Relaxed structures from a DFT study of the gas-phase abstraction Ru(Me-amd)2(CO)2 + OH → Ru(CH3NC(CH2)NCH3)(Me-amd)(CO)2 + H2O; Me-amd: N,N'-dimethylacetamidinate

They can include metastable forms and fragments. Learned potentials proposed many of the starting structures.

The products' complex (10 C, 19 H, 4 N, 3 O and 1 Ru atoms, doublet), relaxed in ωB97X-D3(BJ):
37
pbc="F F F"
Ru 1.199 -0.447 -0.339
C 0.254 2.317 1.298
H 0.355 2.819 0.324
H -0.789 2.451 1.631
H 0.923 2.837 2.009
N 0.604 0.927 1.141
C 0.386 -0.018 2.039
C -0.284 0.217 3.361
H 0.088 1.147 3.814
H -0.112 -0.61 4.062
H -1.366 0.328 3.19
N 0.819 -1.183 1.569
C 0.552 -2.482 2.122
H -0.363 -2.937 1.697
H 1.392 -3.159 1.898
H 0.431 -2.453 3.218
C -1.758 -1.563 -1.197
H -2.756 -1.22 -1.528
H -1.415 -2.333 -1.915
H -1.894 -2.051 -0.221
N -0.815 -0.474 -1.046
C -0.512 0.332 -2.102
C -1.395 0.693 -3.159
H -1.834 0.435 0.345
H -1.063 1.323 -3.984
H -2.421 0.325 -3.169
N 0.761 0.709 -2.001
C 1.431 1.729 -2.76
H 2.32 1.304 -3.254
H 0.788 2.186 -3.527
H 1.781 2.53 -2.087
C 3.001 -0.097 0.037
O 4.102 0.142 0.246
C 1.619 -1.985 -1.329
O 1.86 -2.95 -1.9
O -2.529 0.693 0.989
H -3.357 0.515 0.53

The reactants' complex (10 C, 19 H, 4 N, 3 O and 1 Ru atoms, doublet), relaxed in ωB97X-D3(BJ):
37
pbc="F F F"
Ru 1.077 -0.115 0.735
C -0.964 -2.253 -0.754
H -1.335 -1.566 -1.539
H -1.792 -2.933 -0.49
H -0.166 -2.862 -1.208
N -0.445 -1.545 0.382
C -1.134 -1.165 1.449
C -2.551 -1.567 1.753
H -2.749 -1.544 2.832
H -2.76 -2.58 1.383
H -3.252 -0.873 1.262
N -0.399 -0.344 2.185
C -0.835 0.407 3.331
H -1.643 -0.1 3.884
H -1.197 1.414 3.051
H 0.009 0.541 4.026
C 2.811 -0.439 -2.029
H 2.86 -1.538 -1.957
H 2.73 -0.166 -3.093
H 3.764 -0.038 -1.645
N 1.716 0.061 -1.242
C 0.69 0.763 -1.644
C 0.317 1.115 -3.052
H -0.62 0.606 -3.33
H 1.093 0.829 -3.771
H 0.154 2.2 -3.11
N -0.044 1.136 -0.569
C -1.444 1.467 -0.66
H -1.755 1.953 0.277
H -2.072 0.566 -0.797
H -1.648 2.171 -1.481
C 2.135 1.293 1.372
O 2.748 2.164 1.796
C 2.206 -1.398 1.5
O 2.892 -2.206 1.934
O 0.737 3.255 -0.871
H 0.868 3.291 0.09
